First-principles data

* HfO2 [Pca21], F on O's site next to N on O's site, in its lowest form at each charge: r²SCAN (remark: its two charges lie on unlike sites or axes; not checked against measurements) (2-/0) defect level above the top of the valence band 4.84 eV, dε(0/-2)/dP, referenced to the VBM 18 meV/GPa, pressure coefficient of EC − ε(0/-2) -7 meV/GPa
* β-Ga2O3 [C2/m], vacancy of O next to interstitial H, on the O site with 4 Ga neighbours at a mean 2.01 Å, net spin 0 μB at charge +3 and 1 μB at charge +2, in a metastable form at charge +2: r²SCAN (remark: one charge is never the lowest (negative U); the pair isn't bound at some charges; this method missed its lab check) (2+/3+) defect level above the top of the valence band 2.61 eV, (2+/3+) defect level below the bottom of the conduction band 0.41 eV
* InGaZnO4 [P2/m], Li on Zn's site next to Li on Zn's site, with its cations ordered, in its lowest form at each charge: HSE (remark: the pair may not be bound; not checked against measurements) (2-/-) defect level above the top of the valence band 1.28 eV, dε(-1/-2)/dP, referenced to the VBM -13 meV/GPa, pressure coefficient of EC − ε(-1/-2) 36 meV/GPa
* 4H-SiC, titanium-vacancy pair (Ti_Si–V_C), C_h–Si_k site pair, total magnetization 0 μ_B (q = 0) and 1 μ_B (q = -1): HSE (remark: the spin is unsure) (-/0) defect level above the top of the valence band 1.91 eV, (-/0) defect level below the bottom of the conduction band 1.23 eV
* β-Si3N4, platinum interstitial, N↑ − N↓ equivalent to 0 μB at q = 0 and 1 μB at q = -1: r²SCAN (remark: one charge is never the lowest (negative U); this method missed its lab check) (-/0) defect level above the top of the valence band 3.37 eV, (-/0) defect level below the bottom of the conduction band 1.62 eV
* substitutional C on one Se site with an adjacent Se vacancy on the opposite side of free-standing monolayer 2H-WSe2: rev-vdW-DF2 (remark: such values missed their lab check) (-/0) defect level above the top of the valence band 1.43 eV, (-/0) defect level below the bottom of the conduction band 0.17 eV, absolute (0/-1) transition level (vacuum level = 0) -3.88 eV
* sapphire (Al2O3), phosphorus interstitial: DD-RSH-CAM (remark: a lower state may be missing; not converged with the cell's size; the host's gap may be too wide; this method missed its lab check) (3+/4+) defect level above the top of the valence band 3.28 eV, (3+/4+) defect level below the bottom of the conduction band 6.70 eV, (+/3+) defect level above the top of the valence band 6.02 eV, (+/3+) defect level below the bottom of the conduction band 3.96 eV, (-/+) defect level above the top of the valence band 6.95 eV, (-/+) defect level below the bottom of the conduction band 3.03 eV
* Ti adatom on free-standing monolayer 2H-WS2: dielectric-dependent range-separated hybrid r2SCAN (remark: the same atoms are lower as another defect; a charge is only barely stable; such values missed their lab check) (-/0) defect level above the top of the valence band 2.88 eV, (-/0) defect level below the bottom of the conduction band 0.05 eV, absolute (0/-1) transition level (vacuum level = 0) -3.56 eV
* MgO [Fm-3m], interstitial Au: G₀W₀@r2SCAN + r2SCAN relaxation energies (remark: a lower state may be missing; spin-orbit coupling matters here, and is left out; less sure for a partly filled d or f shell; an unsure finite-size correction; the host's gap may be too narrow; not converged with the cell's size; not checked against measurements) (2+/3+) defect level above the top of the valence band 1.24 eV, (+/2+) defect level above the top of the valence band 1.39 eV
* diamond cubic Si [Fd-3m], hydrogen-oxygen pair (H_i–O_i), N↑ − N↓ equivalent to 0 μB at q = +1 and 1 μB at q = 0: HISS (remark: one charge is never the lowest (negative U); this method missed its lab check) (0/+) defect level above the top of the valence band 1.23 eV, (0/+) defect level below the bottom of the conduction band 0.20 eV
* N_int inside the layer in free-standing MoSi2N4 monolayer: HSE (remark: the same atoms are lower as another defect; such values missed their lab check) (0/+) defect level above the top of the valence band 0.28 eV, (0/+) defect level below the bottom of the conduction band 2.00 eV, absolute (+1/0) transition level (vacuum level = 0) -5.51 eV, (-/0) defect level above the top of the valence band 1.08 eV, (-/0) defect level below the bottom of the conduction band 1.20 eV, absolute (0/-1) transition level (vacuum level = 0) -4.71 eV
* 3R-MoS2 [R3m], B on S's site, on the 3a site with 3 Mo neighbours at a mean 2.40 Å: r2SCAN+rVV10 with HSE06 band edges + a hydrogenic model with r2SCAN's band mass (-/0) defect level above the top of the valence band 0.08 eV, (-/0) defect level below the bottom of the conduction band 1.34 eV
* ordered Hf0.5Zr0.5O2 [Pc], platinum replacing hafnium, N↑ − N↓ equivalent to 1 μB at q = +1 and 0 μB at q = 0: DD-r2SCAN (0/+) defect level above the top of the valence band 1.39 eV, (0/+) defect level below the bottom of the conduction band 4.94 eV
* an adatom of Bi on free-standing monolayer 1T-SnSe2: r2SCAN+rVV10 with spin–orbit coupling (remark: a shallow level, mostly set by the cell's size; depends on the cell's size; such values missed their lab check) (0/+) defect level above the top of the valence band 0.74 eV, (0/+) defect level below the bottom of the conduction band 0.34 eV, absolute (+1/0) transition level (vacuum level = 0) -5.55 eV
* zirconium oxide (ZrO2) [P42/nmc], cobalt interstitial: r2SCAN with HSE06 band edges (remark: a lower state may be missing; less sure for a partly filled d or f shell; an unsure finite-size correction; the host's gap may be too narrow) (5+/6+) defect level above the top of the valence band 1.29 eV, (5+/6+) defect level below the bottom of the conduction band 4.42 eV